First-principles data

compound; symmetry; system; theory; remark; result
BaRh2Ga; R-3m, no. 166; -; HSE; -; "density of states N(E) averaged over approximately EF ± 0.2 eV 0.452 states/eV per atom; average vF 5.403 10⁵ m/s"
PtSi; P4/nmm, no. 129; -; MS1; -; density of states N(E) averaged over approximately EF ± 0.2 eV 0.122 states/eV per atom
In2Al2N3P; P3m1; -; GGA-PBEsol; without LO-TO splitting; maximum zone-center phonon frequency (no LO-TO splitting) 724 cm-1
ScAlN2; R-3m, no. 166; -0.8% uniaxial strain along [11-20]; GGA-PBEsol; -; "strain energy 0.849 meV/atom; uniaxial tensile stress (negative in compression) -3.343 GPa"